Computed values

BiSb₃Te₆, neutral Sb-on-Te antisite (site 4 of 6) in a sheet, 20-atom cell, chemical potentials of the pure elements by PBE+D3 (remark: doubtful: it includes the strain energy of another functional's geometry) => formation enthalpy 1.01 eV